| Compound | Space group | Case | lab value | Theory | Remark | Result |
|---|---|---|---|---|---|---|
| ordered PbCdSnTe0.5Se2.5 | Cm | - | - | PET-OMat-S (machine-learned potential) | - | volume per atom 28.2 A^3/atom |
| ordered TiSn0.5Ge0.5O4 | Immm | (010) facet, 9.8 Å film | - | DFT (LDA) | - | ionization potential (IP) 7.77 eV |
| LiGaCl4 (lithium tetrachlorogallate) | C2/m | freestanding sheet, 1 layer | - | HSE06@PBE | - | computed VBM–CBM gap 4.66 eV |
| AlGaYN3 | Cm | - | - | DFT (r2SCAN) | - | computed largest gap near E_F 2.845 eV; computed occupied-unoccupied gap 2.845 eV |
| 4H-zinc(II) selenide | P63mc | (10-10) facet, 6.9 Å film | ZnSe (F-43m): electron affinity = 4.09 eV (approximate value) | DFT (LDA) | - | electron affinity (EA) 4.39 eV |
| PaBr4 (protactinium tetrabromide) | I41/amd | (101) facet, 5.9 Å film | - | DFT (r2SCAN) | doubtful: it includes the strain energy of another functional's geometry | γ_surf 0.01 J/m2 |
| ordered Sb2Se1.5Te0.5S | Cm | - | - | PBE+D3(BJ) | - | formation enthalpy -0.27 eV atom⁻¹ |
| CrNbN | P4/nmm | neutral Cr vacancy defect (v_Cr), 24-atom cell | - | DFT-PBE | - | largest atomic shift in the host crystal 0.046 Å |
| CuTiSb | P63/mmc | Ti-site Hf (Hf_Ti), 1 in 12 | - | DFT-PBE | - | substitution energy E_sub 0.03 eV |
| ZrSSe | P3m1 | freestanding sheet, 4 layers | - | optB88-vdW | doubtful | electron affinity (EA) 5.32 eV |
| BiSbS2I2 | Pmn21 | freestanding sheet, 1 layer | - | PBE+D3(BJ) | - | direction-averaged hole mass m_h (harmonic mean) 0.948 mₑ |
| PtFeCo3Ni3 | P4mm | under -1.5% of biaxial strain in the (001) plane | - | PW91 | - | D(E) averaged from about 0.4 eV below to about 0.4 eV above E_F 1.131 states/eV per atom; spin polarization around the Fermi energy -53.53 %; largest single-site spin moment (m_max) 2.750 μ_B |
| Ti3GaBe2 | P-3m1 | - | - | DFT-PBEsol | - | D(E) averaged from about 0.2 eV below to about 0.2 eV above E_F 0.759 states/eV per atom |
| Ag2Mo3 | C2/m | (100) facet, 20.4 Å film | - | DFT (r2SCAN) | - | D(E) averaged from about 0.2 eV below to about 0.2 eV above E_F 0.647 states/eV per atom |
| CuAgZr4 | C2/m | (100) facet, 11.4 Å film | - | SevenNet-0 (machine-learned potential) | - | γ_surf 1.80 J/m2 |
| Ti3SeS2 | P-6m2 | - | - | DFT-PBE | - | cell length a 3.317 Å; c lattice constant 9.851 Å |
| luzonite-type In0.25Ga0.75P | - | - | - | DFT (LDA) | - | computed VBM–CBM gap 1.02 eV |
| TaNbN2 | P-6m2 | (11-20) surface, 8.8 Å film | - | DFT-PBEsol | - | workfunction 4.33 eV |
| V6WN7 | R-3 | neutral N vacancy defect (Va_N) (next to 6 V), 28-atom cell | - | DFT (r2SCAN) | - | D(E) averaged from about 0.4 eV below to about 0.4 eV above E_F 0.424 states/eV per atom |
| 2H-VTe2 | P63/mmc | sheet, 2 layers | - | PET-OMat-S (machine-learned potential) | doubtful: it includes the strain energy of another functional's geometry | cleavage energy E_cl 0.00 J/m2 |
| InTiZrN | P-6m2 | (11-20) facet, 4.8 Å film | - | DFT-PBE | - | D(E) averaged from about 0.2 eV below to about 0.2 eV above E_F 0.531 states/eV per atom |
| InBi (indium bismuthide) | P4/nmm | (100) facet, 12.4 Å film | - | DFT-PBE | - | nearest-neighbor distance averaged over all atoms 3.225 Å; slab thickness d between the centres of the outermost atoms 9.949 Å; minimum interatomic distance 3.173 Å |
| HfTe2 | P-3m1 | - | - | SCAN | - | D(E) averaged from about 0.2 eV below to about 0.2 eV above E_F 0.252 states/eV per atom; ⟨v_F⟩ 4.947 10⁵ m/s |
| Li4C2PN3 | Amm2 | - | - | DFT (r2SCAN) | doubtful: it includes the strain energy of another functional's geometry | formation enthalpy -0.58 eV atom⁻¹ |